Computed values

Crystal; Symmetry; Method; Remark; Top optical phonon [cm⁻¹]
lithium tantalum niobium sulfide Li₂TaNbS₆; #146; DFT (PBE); without LO-TO splitting; 442